YRu2Ge2 [I4/mmm], As_Ge center, 1/10 substitution by HSE (remark: doubtful: it includes the strain energy of another functional's geometry) => substitution energy -0.6 eV